{"formula": "Al₃GaZn₂", "sg": "No. 194", "xc": "r²SCAN", "Re(ε) at 633 nm": -61, "imaginary part of the dielectric function at 633 nm": 30}
{"formula": "Sn₇Ni₂La₃", "sg": "No. 65", "xc": "r²SCAN", "volume [Å³/atom]": 24.8}
{"formula": "Y₂LiKO₄", "sg": "No. 63", "xc": "r²SCAN", "a-axis electron effective mass [m_0]": 0.49, "electron m* (∥ b) [m_0]": 0.98, "electron effective mass along c [m_0]": 1.9}
{"formula": "CoSr₂LiN₂", "sg": "No. 136", "xc": "r²SCAN", "mean combined spin moment of each Co atom and the polarization it induces [μ_B]": 2}
{"formula": "K2Si2O5", "sg": "Cc", "xc": "r²SCAN", "d_NN(Si–O) [Å]": 1.56, "d_NN(K–O) [Å]": 2.58}
{"formula": "Ag₂Sr₂Ba", "sg": "No. 127", "xc": "r²SCAN", "reflectivity (450 nm) [%]": 58, "reflectivity (550 nm) [%]": 63, "reflectivity (633 nm) [%]": 60, "reflectivity (650 nm) [%]": 59}
{"formula": "Ga₂Zn₃Ca₃", "sg": "No. 63", "xc": "r²SCAN", "mean Bader atomic volume of calcium [Å^3]": 15.3, "mean Bader atomic volume of zinc [Å^3]": 26.0, "mean Bader atomic volume of gallium [Å^3]": 26.5}
{"formula": "Mg2Pd9Bi", "sg": "P4/mmm", "xc": "r²SCAN", "interband part of Im ε(ω) at a photon energy of 0.5 eV": 73, "interband part of Im ε(ω) at a photon energy of 0.75 eV": 55, "interband part of Im ε(ω) at a photon energy of 1 eV": 41, "interband part of Im ε(ω) at a photon energy of 1.25 eV": 35, "interband part of Im ε(ω) at a photon energy of 1.5 eV": 34, "interband part of Im ε(ω) at a photon energy of 2 eV": 25}